MgAgP$_2$ in P$\bar{6}$m2, no. 187, P = 6 GPa
functional: DFT-LDA
mean density of states in a window of roughly ±0.2 eV centred on E$_F$: 0.382 states/eV per atom
average Fermi velocity: 7.596 10⁵ m/s

MnRh$_6$Co in P$\bar{6}$m2, no. 187
functional: GGA-PBE
mean density of states in a window of roughly ±0.2 eV centred on E$_F$: 1.411 states/eV per atom
spin polarisation near the Fermi level: -20.61 %
max. atomic spin moment m$_s$: 3.039 μ_B

TaWS$_2$Se$_2$ in P3m1, no. 156, +1.5% biaxial (0001) strain at constant perpendicular cell length
functional: r2SCAN+rVV10
remark: doubtful: the average over energy may be far from the value at the Fermi level itself, and can even change the other way
mean density of states in a window of roughly ±0.2 eV centred on E$_F$: 0.427 states/eV per atom

KBaTi$_2$O$_6$ in P4/mmm, no. 123, under biaxial strain of +0.8% in the (001) plane
functional: DFT-LDA
mean density of states in a window of roughly ±0.2 eV centred on E$_F$: 0.492 states/eV per atom
strain energy per atom: 1.485 meV per atom
mean in-plane stress σ$_∥$ (positive = tensile): 2.756 GPa